Calculated properties

3R-tantalum disulphide, uniaxial strain ε = -0.5% along [11̄00] by r2SCAN+D3(BJ) → density of states within about 0.2 eV of the Fermi energy 0.742 states/eV per atom, avg. Fermi velocity v_F 2.711 10⁵ m/s, strain energy 0.297 meV/atom, uniaxial stress (+ tensile, − compressive) -0.933 GPa
Ba₂AuCuAs₂ in P6̄m2, P = 2 GPa by OFR2 → density of states within about 0.2 eV of the Fermi energy 0.095 states/eV per atom
cubic BaFeO₃ by DFT (PBEsol) → density of states within about 0.2 eV of the Fermi energy 0.231 states/eV per atom, spin polarisation near the Fermi level -21.38 %, largest local spin magnetic moment μ_spin 2.835 μ_B
NiCu₆ in R3̄m by DFT-LDA → density of states within about 0.2 eV of the Fermi energy 0.373 states/eV per atom
P3-NaVS₂, uniaxial strain ε = +1% along [112̄0] by DFT-LDA (remark: not the ground state) → density of states within about 0.2 eV of the Fermi energy 1.012 states/eV per atom, avg. Fermi velocity v_F 0.915 10⁵ m/s, spin polarisation near the Fermi level 97.37 %, largest local spin magnetic moment μ_spin 2.132 μ_B
MnCo₇ in P6̄m2 by TM → density of states within about 0.2 eV of the Fermi energy 1.447 states/eV per atom, spin polarisation near the Fermi level -2.83 %, largest local spin magnetic moment μ_spin 1.710 μ_B
Al4NAs3 in Amm2, at 4 GPa by DFT (PBEsol) → density of states within about 0.2 eV of the Fermi energy 0.132 states/eV per atom
IrGe in Pnma by DFT-LDA → density of states within about 0.2 eV of the Fermi energy 0.564 states/eV per atom
Nb3Ru2Mo2 in R-3m by hybrid DFT (HSE06) → density of states within about 0.2 eV of the Fermi energy 0.611 states/eV per atom, Voigt–Reuss–Hill shear modulus 106.4 GPa, Young's modulus E in the Hill approximation 279.7 GPa, elastic stiffness constant C11 387.9 GPa, elastic stiffness constant C12 180.9 GPa, elastic stiffness constant C13 185.6 GPa
BaZn₂Si in R3m by HISS → density of states within about 0.2 eV of the Fermi energy 0.307 states/eV per atom, avg. Fermi velocity v_F 4.530 10⁵ m/s
Sc2SbSe in R-3m by DFT (r2SCAN) → density of states within about 0.2 eV of the Fermi energy 0.476 states/eV per atom, avg. Fermi velocity v_F 5.031 10⁵ m/s
W₄Ir₂PtAg in Pmm2, biaxially strained by +1% in the (001) plane, cell otherwise fixed by DFT (r2SCAN) → density of states within about 0.2 eV of the Fermi energy 0.506 states/eV per atom, strain energy 6.995 meV/atom, average of the two in-plane principal stresses (tension taken as positive) 7.261 GPa
CaIr₅ in P6/mmm by DFT-LDA → density of states within about 0.2 eV of the Fermi energy 1.433 states/eV per atom
NaUO₄ in R3̄m, (0001)-plane biaxial strain: +1.2% by OFR2 → density of states within about 0.2 eV of the Fermi energy 0.424 states/eV per atom, strain energy 3.465 meV/atom, average of the two in-plane principal stresses (tension taken as positive) 3.567 GPa
In₂STe₂ in R3̄m by rev-vdW-DF2 → density of states within about 0.2 eV of the Fermi energy 0.405 states/eV per atom
Mn₂CoGe in P4/mmm, (001)-plane biaxial strain: -1.5% by HSE12 (remark: doubtful: it relaxed to a cell whose proportions differ from the given one's by over 8%) → density of states within about 0.2 eV of the Fermi energy 0.204 states/eV per atom, spin polarisation near the Fermi level 12.39 %, largest local spin magnetic moment μ_spin 4.321 μ_B, strain energy 3.530 meV/atom, average of the two in-plane principal stresses (tension taken as positive) -2.486 GPa
HgInSb in C2/m by hybrid DFT (HSE06) → density of states within about 0.2 eV of the Fermi energy 0.292 states/eV per atom
Sc₆PtSe₂ in P6̄2m by DFT (r2SCAN) → density of states within about 0.2 eV of the Fermi energy 1.062 states/eV per atom
Zr₄NbCN₄ in R3m, (0001)-plane biaxial strain: +2.4% by DFT (r2SCAN) (remark: doubtful: the k-mesh, or the interpolation on it, may be too coarse) → density of states within about 0.2 eV of the Fermi energy 0.328 states/eV per atom
Cu₄LiAl in C2/m, uniaxial strain ε = +2% along [001] by vdW-DF2 → density of states within about 0.2 eV of the Fermi energy 0.305 states/eV per atom, strain energy 0.853 meV/atom, uniaxial stress (+ tensile, − compressive) 0.759 GPa
Pd₃WSSe₄ in P3m1 by DFT-LDA → density of states within about 0.2 eV of the Fermi energy 0.527 states/eV per atom
Ca₂Au₄GaGe₃ in P4̄m2 by PBEsol+SOC (remark: doubtful: the average over energy may be far from the value at the Fermi level itself, and can even change the other way) → density of states within about 0.2 eV of the Fermi energy 0.402 states/eV per atom
ordered Ge₀.₇₅Sn₀.₂₅C in Pm by DFT (r2SCAN) → density of states within about 0.2 eV of the Fermi energy 0.243 states/eV per atom
Pd2Sn3 in P63/mmc, -3% biaxial strain in the (10-10) plane by DFT (PBEsol) → density of states within about 0.2 eV of the Fermi energy 0.316 states/eV per atom, strain energy 15.68 meV/atom, average of the two in-plane principal stresses (tension taken as positive) -3.783 GPa
Zr4Pt2NiPd in Pm, +0.8% biaxial strain in the (001) plane by hybrid DFT (HSE06) → density of states within about 0.2 eV of the Fermi energy 0.495 states/eV per atom, strain energy 1.115 meV/atom, average of the two in-plane principal stresses (tension taken as positive) 1.243 GPa
Nb₈Re in I4/mmm by vdW-DF3-opt2 → density of states within about 0.2 eV of the Fermi energy 1.112 states/eV per atom
Ta₃Hf₃GeSi₂ in P6̄2m by hybrid DFT (HSE06) → density of states within about 0.2 eV of the Fermi energy 0.324 states/eV per atom
VRe in Imma, in the unit cell of VCr by DFT-LDA → density of states within about 0.2 eV of the Fermi energy 0.499 states/eV per atom, avg. Fermi velocity v_F 6.798 10⁵ m/s
Y₂Ir₄InGe₃ in P4̄m2 by r2SCAN+SOC → density of states within about 0.2 eV of the Fermi energy 0.499 states/eV per atom
Zr₃PdNiCuAl₃ in P6̄ by r2SCAN+rVV10 → density of states within about 0.2 eV of the Fermi energy 0.536 states/eV per atom
PtNi3Si2 in P-6m2, at 3 GPa by SCAN → density of states within about 0.2 eV of the Fermi energy 0.514 states/eV per atom
AgZnGa2 in Cmcm by HISS → density of states within about 0.2 eV of the Fermi energy 0.250 states/eV per atom